DFT results

Q: What does HSE06@PBE give for ZrSnPtSe$_6$ (space group R3) ((0001) biaxial strain, ε = -0.8%)?
A: The calculated smallest direct gap is 1.799 eV.

Task: estimate the PBEsol result for In$_2$AlP$_3$ (space group P3m1).
Answer: calculated smallest direct gap 0.966 eV